crystal	symmetry	system	method	average nearest-neighbor distance ⟨dNN⟩ [angstrom]	geometric slab thickness excluding atomic radii [angstrom]	shortest interatomic contact [angstrom]
InGaMgO4	R3m	(11-20) surface, 8.3 Å film	DFT (LDA)	1.937	6.853	1.836
orthorhombic Mo₃Al	Immm, No. 71	(010) facet, slab thickness = 6.6 Å	DFT-PBE	2.647	4.447	2.598
orthorhombic HfSnO₄	Cmmm, No. 65	(100) facet, slab thickness = 13.7 Å	DFT-PBE	2.040	13.04	1.967
TaW2	Fmmm	(010) surface, 11.5 Å film	DFT-PBE	2.744	9.271	2.699